First-principles data

With r2SCAN with HSE06 band edges, we obtain for a Co interstitial defect (Co(i)) in cubic Ga3AlP4 (P-43m) (chemically ordered alloy, growth conditions giving the lowest formation energy, Δμ(Co) = -0.33 eV with respect to elemental Co) (remark: a lower state may be missing; not checked against measurements) a formation energy in the +2 charge state with the Fermi level at the valence band maximum of 1.21 eV, a formation energy in the +1 charge state with the Fermi level at the valence band maximum of 1.09 eV, a formation energy in the 0 charge state with the Fermi level at the valence band maximum of 2.61 eV, a formation energy in the -1 charge state with the Fermi level at the valence band maximum of 4.45 eV and a formation energy ΔE_f with the Fermi level at the center of the bandgap of 2.24 eV.
With r2SCAN+rVV10 with HSE06 band edges, we obtain for substitutional Sn on the Se site (Sn(Se)) in clausthalite (PbSe) (growth conditions chosen to minimise the dopant's formation energy, chemical potentials of 0 eV (Sn) and -1.33 eV (Se) referenced to the elements) (remark: not checked against measurements) a formation energy in the +4 charge state with the Fermi level at the valence band maximum of 0.64 eV, a formation energy in the +2 charge state with the Fermi level at the valence band maximum of 1.57 eV, a formation energy in the +1 charge state with the Fermi level at the valence band maximum of 1.84 eV and a formation energy in the 0 charge state with the Fermi level at the valence band maximum of 1.74 eV.
With r2SCAN with HSE06 band edges, we obtain for interstitial Cr in YAG (Y3Al5O12) (Ia-3d) (in the growth that favours it most, with chemical potentials relative to the elements of 0 eV for Cr) (remark: a lower state may be missing; an unsure finite-size correction; not checked against measurements) a formation energy in the +6 charge state with the Fermi level at the valence band maximum of -7.22 eV, a formation energy in the +5 charge state with the Fermi level at the valence band maximum of -7.75 eV, a formation energy in the +4 charge state with the Fermi level at the valence band maximum of -7.53 eV, a formation energy in the +3 charge state with the Fermi level at the valence band maximum of -6.29 eV and a formation energy ΔE_f with the Fermi level at the center of the bandgap of 3.09 eV.
Calculations on substitutional As on the Nb site (As(Nb)) in B-Nb2O5 (C2/c) (growth conditions chosen to minimise the dopant's formation energy, chemical potentials of -2.35 eV (As) and -7.36 eV (Nb) referenced to the elements) with r2SCAN with HSE06 band edges (remark: not checked against measurements) yield a formation energy in the +2 charge state with the Fermi level at the valence band maximum of -0.14 eV.
Calculations on substitutional Gd on the Al site (Gd(Al)) in cubic InAl3P4 (P-43m) (atomically ordered alloy, growth limit most favourable to defect formation, gadolinium and aluminum chemical potentials of -2.93 and -0.74 eV, respectively, measured from the elements) with r2SCAN with HSE06 band edges (remark: not converged with the cell's size; the guest's 4f shell is frozen; not checked against measurements) yield a formation energy in the 0 charge state with the Fermi level at the valence band maximum of 2.03 eV and a formation energy ΔE_f with the Fermi level at the center of the bandgap of 2.03 eV.
With r2SCAN with HSE06 band edges, we obtain for substitutional Ca on the B site (Ca(B)) in cubic BN (growth conditions chosen to minimise the dopant's formation energy, chemical potentials of -1.61 eV (Ca) and -1.6 eV (B) referenced to the elements) (remark: not converged with the cell's size; not checked against measurements) a formation energy in the -1 charge state with the Fermi level at the valence band maximum of 13.10 eV and a formation energy ΔE_f with the Fermi level at the center of the bandgap of 10.21 eV.
With r2SCAN+rVV10 with HSE06 band edges, we obtain for substitutional Li on the Al site (Li(Al)) in cubic Al4Sb3As (P-43m) (atomically ordered alloy, growth limit most favourable to defect formation, lithium and aluminum chemical potentials of -1.01 and -0.48 eV, respectively, measured from the elements) (remark: not converged with the cell's size; not checked against measurements) a formation energy in the 0 charge state with the Fermi level at the valence band maximum of 2.10 eV.
Calculations on As on Ga's site in GaAl3P4 (P-43m) (an ordered alloy, in the growth that favours it most, with chemical potentials relative to the elements of 0 eV for As and -1.05 eV for Ga) with r2SCAN with HSE06 band edges (remark: not checked against measurements) yield a formation energy in the +2 charge state with the Fermi level at the valence band maximum of -0.47 eV, a formation energy in the +1 charge state with the Fermi level at the valence band maximum of 0.33 eV, a formation energy in the 0 charge state with the Fermi level at the valence band maximum of 1.63 eV, a formation energy in the -1 charge state with the Fermi level at the valence band maximum of 4.03 eV, a formation energy in the -2 charge state with the Fermi level at the valence band maximum of 6.56 eV and a formation energy ΔE_f with the Fermi level at the center of the bandgap of 1.48 eV.
Calculations on B on Se's site in MgZn3Se4 (P-43m) (an ordered alloy, in the growth that favours it most, with chemical potentials relative to the elements of -0.01 eV for B and -1.7 eV for Se) with r2SCAN with HSE06 band edges (remark: an unsure finite-size correction; not checked against measurements) yield a formation energy in the +5 charge state with the Fermi level at the valence band maximum of 1.74 eV and a formation energy in the -3 charge state with the Fermi level at the valence band maximum of 11.27 eV.
With r2SCAN with HSE06 band edges, we obtain for a Pt interstitial defect (Pt(i)) in tetragonal HfSiO4 (I41/amd) (under the most favourable growth conditions for the dopant, Δμ_Pt = 0 eV relative to the elemental phase) (remark: a lower state may be missing; not checked against measurements) a formation energy in the +2 charge state with the Fermi level at the valence band maximum of 0.80 eV, a formation energy in the +1 charge state with the Fermi level at the valence band maximum of 3.64 eV, a formation energy in the 0 charge state with the Fermi level at the valence band maximum of 6.59 eV, a formation energy in the -1 charge state with the Fermi level at the valence band maximum of 12.21 eV, a formation energy in the -2 charge state with the Fermi level at the valence band maximum of 16.69 eV and a formation energy in the -3 charge state with the Fermi level at the valence band maximum of 23.43 eV.
With HSE06, we obtain for a Si interstitial defect (Si(i)) in cubic Sc2O3 (Ia-3) (Δμ_i = 0 for all elements, relative to the elemental phases) (remark: a lower state may be missing; not checked against measurements) a formation energy in the +1 charge state with the Fermi level at the valence band maximum of 1.46 eV.
Calculations on an O interstitial defect (O(i)) in galena (PbS) (under the most favourable growth conditions for the dopant, Δμ_O = -2.12 eV relative to the elemental phase) with r2SCAN+rVV10 with HSE06 band edges (remark: a lower state may be missing; not checked against measurements) yield a formation energy in the 0 charge state with the Fermi level at the valence band maximum of 1.75 eV, a formation energy in the -2 charge state with the Fermi level at the valence band maximum of 2.22 eV and a formation energy ΔE_f with the Fermi level at the center of the bandgap of 1.42 eV.
Calculations on interstitial Pt in ferroelectric LiTaO3 (R3c) (in the growth that favours it most, with chemical potentials relative to the elements of 0 eV for Pt) with r2SCAN with HSE06 band edges (remark: a lower state may be missing; an unsure finite-size correction; the guest may have taken a host atom's site; not checked against measurements) yield a formation energy in the +6 charge state with the Fermi level at the valence band maximum of -9.42 eV, a formation energy in the +5 charge state with the Fermi level at the valence band maximum of -8.86 eV, a formation energy in the +4 charge state with the Fermi level at the valence band maximum of -8.12 eV and a formation energy ΔE_f with the Fermi level at the center of the bandgap of 2.75 eV.
With HSE06, we obtain for substitutional Ca on the In site (Ca(In)) in cubic InAl3As4 (P-43m) (ordered structure, atoms exchanged with the bulk elements) (remark: not converged with the cell's size; not checked against measurements) a formation energy in the 0 charge state with the Fermi level at the valence band maximum of 0.73 eV.
With r2SCAN+rVV10 with HSE06 band edges, we obtain for a Cr interstitial defect (Cr(i)) in tetragonal MgZnSe2 (P-4m2) (chemically ordered alloy, growth conditions giving the lowest formation energy, Δμ(Cr) = 0 eV with respect to elemental Cr) (remark: a lower state may be missing; an unsure finite-size correction; not checked against measurements) a formation energy in the +3 charge state with the Fermi level at the valence band maximum of -0.88 eV.
With r2SCAN with HSE06 band edges, we obtain for interstitial Ag in Al8SbAs7 (F-43m) (an ordered alloy, in the growth that favours it most, with chemical potentials relative to the elements of 0 eV for Ag) (remark: a lower state may be missing; the defect may not keep this charge in a larger cell; not checked against measurements) a formation energy in the +2 charge state with the Fermi level at the valence band maximum of 1.48 eV.
With r2SCAN with HSE06 band edges, we obtain for substitutional Ir on the Be site (Ir(Be)) in wurtzite BeO (P63mc) (growth conditions chosen to minimise the dopant's formation energy, chemical potentials of 0 eV (Ir) and -4.52 eV (Be) referenced to the elements) (remark: not converged with the cell's size; an unsure finite-size correction; not checked against measurements) a formation energy in the +3 charge state with the Fermi level at the valence band maximum of -0.67 eV, a formation energy in the +2 charge state with the Fermi level at the valence band maximum of 0.39 eV, a formation energy in the -3 charge state with the Fermi level at the valence band maximum of 26.53 eV and a formation energy in the -4 charge state with the Fermi level at the valence band maximum of 35.53 eV.
With r2SCAN+rVV10 with HSE06 band edges, we obtain for Ag on Mg's site in Mg3CdTe4 (P-43m) (an ordered alloy, in the growth that favours it most, with chemical potentials relative to the elements of -0.08 eV for Ag and -1.96 eV for Mg) (remark: not checked against measurements) a formation energy in the +1 charge state with the Fermi level at the valence band maximum of 0.73 eV, a formation energy in the -1 charge state with the Fermi level at the valence band maximum of 1.78 eV and a formation energy ΔE_f with the Fermi level at the center of the bandgap of 0.40 eV.
Calculations on an Al interstitial defect (Al(i)) in HfZrO4 (P-1) (ordered structure, atoms exchanged with the bulk elements) with HSE06 (remark: a lower state may be missing; not checked against measurements) yield a formation energy in the 0 charge state with the Fermi level at the valence band maximum of 4.64 eV and a formation energy in the -1 charge state with the Fermi level at the valence band maximum of 9.82 eV.
Calculations on a Li interstitial defect (Li(i)) in cubic MgZn7Se8 (F-43m) (chemically ordered alloy, growth conditions giving the lowest formation energy, Δμ(Li) = -1.29 eV with respect to elemental Li) with r2SCAN with HSE06 band edges + a hydrogenic model with r2SCAN's band mass (remark: a lower state may be missing; not checked against measurements) yield a formation energy in the 0 charge state with the Fermi level at the valence band maximum of 1.35 eV.
Calculations on substitutional K on the Ga site (K(Ga)) in zinc blende GaSb (growth conditions chosen to minimise the dopant's formation energy, chemical potentials of -1.17 eV (K) and -0.33 eV (Ga) referenced to the elements) with r2SCAN+rVV10 with HSE06 band edges (remark: an unsure finite-size correction; not converged with the cell's size; not checked against measurements) yield a formation energy in the 0 charge state with the Fermi level at the valence band maximum of 3.10 eV, a formation energy in the -1 charge state with the Fermi level at the valence band maximum of 3.49 eV, a formation energy in the -2 charge state with the Fermi level at the valence band maximum of 3.94 eV and a formation energy ΔE_f with the Fermi level at the center of the bandgap of 3.05 eV.
With r2SCAN+rVV10 with HSE06 band edges, we obtain for substitutional Cd on the As site (Cd(As)) in monoclinic As2Se3 (C2/m) (at the 4i position with 6 Se nearest neighbours, average bond length 2.68 Å, under the growth conditions giving the lowest formation energy, Δμ(Cd) = -1.45 eV, Δμ(As) = -0.31 eV vs. the elemental references) (remark: not checked against measurements) a formation energy in the -1 charge state with the Fermi level at the valence band maximum of 0.74 eV and a formation energy ΔE_f with the Fermi level at the center of the bandgap of 0.21 eV.
With HSE06, we obtain for K on Si's site in ZrSiO4 (I41/amd) (with the pure elements as reservoirs) (remark: not checked against measurements) a formation energy in the -3 charge state with the Fermi level at the valence band maximum of 20.91 eV.
With r2SCAN with HSE06 band edges + a polaron self-interaction correction, we obtain for W on Ti's site in rhombohedral BaTiO3 (R3m) (in the growth that favours it most, with chemical potentials relative to the elements of 0 eV for W and -3.44 eV for Ti) (remark: not checked against measurements) a formation energy in the +1 charge state with the Fermi level at the valence band maximum of -2.91 eV.
Calculations on substitutional Ca on the Ta site (Ca(Ta)) in orthorhombic Ta3N5 (at the 4c site, 6-fold coordinated by nitrogen (mean distance 2.08 Å), calcium and tantalum chemical potentials of -2.25 and -1.68 eV with the elements taken as zero) with r2SCAN with HSE06 band edges (remark: a lower state may be missing; not converged with the cell's size; not checked against measurements) yield a formation energy in the +1 charge state with the Fermi level at the valence band maximum of 3.78 eV and a formation energy in the 0 charge state with the Fermi level at the valence band maximum of 4.70 eV.
With r2SCAN with HSE06 band edges, we obtain for substitutional Br on the F site (Br(F)) in rhombohedral AlF3 (growth conditions chosen to minimise the dopant's formation energy, chemical potentials of -1.67 eV (Br) and -5.17 eV (F) referenced to the elements) (remark: not checked against measurements) a formation energy in the +1 charge state with the Fermi level at the valence band maximum of -1.00 eV, a formation energy in the 0 charge state with the Fermi level at the valence band maximum of 2.34 eV and a formation energy ΔE_f with the Fermi level at the center of the bandgap of 2.34 eV.
Calculations on Ti on Ta's site in B-Ta2O5 (C2/c) (in the growth that favours it most, with chemical potentials relative to the elements of -7.8 eV for Ti and -8.07 eV for Ta) with r2SCAN with HSE06 band edges (remark: not checked against measurements) yield a formation energy in the +1 charge state with the Fermi level at the valence band maximum of 1.03 eV and a formation energy in the 0 charge state with the Fermi level at the valence band maximum of 2.10 eV.
Calculations on Pd on Sb's site in stibnite Sb2S3 (Pnma) (on the 4c site with 5 S neighbours at a mean 2.70 Å, in the growth that favours it most, with chemical potentials relative to the elements of -0.85 eV for Pd and -0.66 eV for Sb) with r2SCAN+rVV10 with HSE06 band edges (remark: not checked against measurements) yield a formation energy in the +1 charge state with the Fermi level at the valence band maximum of 0.76 eV, a formation energy in the 0 charge state with the Fermi level at the valence band maximum of 1.14 eV, a formation energy in the -1 charge state with the Fermi level at the valence band maximum of 1.93 eV, a formation energy in the -2 charge state with the Fermi level at the valence band maximum of 3.51 eV, a formation energy in the -3 charge state with the Fermi level at the valence band maximum of 4.48 eV and a formation energy ΔE_f with the Fermi level at the center of the bandgap of 1.02 eV.
With HSE06, we obtain for substitutional Zn on the Al site (Zn(Al)) in tetragonal Al2SbAs (P-4m2) (ordered structure, atoms exchanged with the bulk elements) (remark: not converged with the cell's size; not checked against measurements) a formation energy in the 0 charge state with the Fermi level at the valence band maximum of 1.01 eV.
With r2SCAN with HSE06 band edges, we obtain for a C interstitial defect (C(i)) in orthorhombic MgZnO2 (Pmc21) (chemically ordered alloy, growth conditions giving the lowest formation energy, Δμ(C) = 0 eV with respect to elemental C) (remark: a lower state may be missing; an unsure finite-size correction; not checked against measurements) a formation energy in the +4 charge state with the Fermi level at the valence band maximum of -2.77 eV.
With HSE06, we obtain for substitutional Nb on the Si site (Nb(Si)) in β-Si3N4 (P63/m) (Δμ_i = 0 for all elements, relative to the elemental phases) (remark: a hybrid suits this metal reservoir poorly; not checked against measurements) a formation energy in the -3 charge state with the Fermi level at the valence band maximum of 16.93 eV and a formation energy in the -4 charge state with the Fermi level at the valence band maximum of 22.31 eV.
Calculations on vanadium (V, which isn't a vacancy) on Cd's site in zinc-blende CdS (F-43m) (in the growth that favours it most, with chemical potentials relative to the elements of -1.59 eV for V and -0.55 eV for Cd) with r2SCAN with HSE06 band edges (remark: not checked against measurements) yield a formation energy in the +2 charge state with the Fermi level at the valence band maximum of -0.90 eV, a formation energy in the +1 charge state with the Fermi level at the valence band maximum of -0.71 eV, a formation energy in the 0 charge state with the Fermi level at the valence band maximum of 1.22 eV and a formation energy ΔE_f with the Fermi level at the center of the bandgap of 0.35 eV.